First-principles data

Q: What does DFT (PBEsol) give for AgCu2Br4 in I-4 (remark: without LO-TO splitting)?
A: The highest-frequency Γ mode without LO–TO splitting is 197 cm^-1.

Q: What does HSE06 hybrid DFT give for Y3Si2 in P4/mbm?
A: The lowest zone-centre optic mode frequency (negative when imaginary) is 87.70 cm^-1.

Q: What does TPSS give for Sc₂PSe in P4/mmm?
A: The near-Fermi-level density of states (DOS, window half-width ≈ 0.2 eV) is 0.375 states/eV per atom and the ⟨v_F⟩ is 6.526 10⁵ m/s.

Q: What does r2SCAN meta-GGA give for Ca2CdO3 in Immm (remark: without LO-TO splitting)?
A: The highest-frequency Γ mode without LO–TO splitting is 421 cm^-1.

Task: estimate the HSE06 hybrid DFT result for bcc tantalum ((111) biaxial strain, ε = -0.5%).
Answer: near-Fermi-level density of states (DOS, window half-width ≈ 0.2 eV) 1.066 states/eV per atom, ⟨v_F⟩ 7.103 10⁵ m/s, ΔE vs. the undeformed cell 0.745 meV atom⁻¹ and mean biaxial stress (tension positive) -1.525 GPa

Task: estimate the r2SCAN meta-GGA result for HfMoGe in Pnma ((010) biaxial strain, ε = +1%).
Answer: average volume per atom 17.2 Å3/atom

Task: estimate the DFT (PBEsol) result for BaSrZn₂Sn₂ in P3̄m1.
Answer: C33 43.00 GPa, C44 29.87 GPa, orientationally averaged unscreened plasma frequency 1.584 eV, intraband plasma energy for polarisation parallel to the basal plane 1.850 eV, bulk resistivity × MFP, directional mean 77.89 10⁻¹⁶ Ω m² and ρλ figure of merit for basal-plane transport 59.26 10⁻¹⁶ Ω m²

Q: What does HSEsol give for Ti₃Si in Pm3̄m?
A: The calculated energy band gap is 0.00 eV.

Q: What does DFT (PBEsol) give for BeS₂ in Pa3̄?
A: The lowest zone-centre optic mode frequency (negative when imaginary) is 200.1 cm^-1, the mean clamped-ion dielectric constant is 9.616, the n_∞ (orientational average) is 3.101 and the optical anisotropy Δn (n_e − n_o) is 0.000.

Q: What does r2SCAN meta-GGA give for Sr2N2F in C2/c?
A: The near-Fermi-level density of states (DOS, window half-width ≈ 0.2 eV) is 0.310 states/eV per atom.

Q: What does PET-OMAD-S (machine-learned potential) give for Sr3Ag2Mg2P4 in P-3m1 (-1% biaxial strain in the (10-10) plane) (remark: without LO-TO splitting)?
A: The highest-frequency Γ mode without LO–TO splitting is 328 cm^-1.

Q: What does DFT (PBEsol) give for ZnIn3AsS4 in P1?
A: The lowest zone-centre optic mode frequency (negative when imaginary) is 65.91 cm^-1.

Task: estimate the TM result for TlZnInI₂Br₄ in C2 (remark: doubtful: the cell isn't fully relaxed).
Answer: CBM effective mass 0.85 m_e

Q: What does DFT (PBEsol) give for MnAl₅ in P6̄2m?
A: The bulk modulus K is 121 GPa.

Q: What does r2SCAN meta-GGA give for TiMoSiC₃ in P3m1 (remark: without LO-TO splitting)?
A: The highest-frequency Γ mode without LO–TO splitting is 773 cm^-1.

Task: estimate the LDA+SOC result for VPdSi in P6₃/mmc.
Answer: net magnetization 0.05 μB/atom